Calculated properties

monoclinic Nb6C5; r²SCAN+rVV10; E_f: -0.72 eV per atom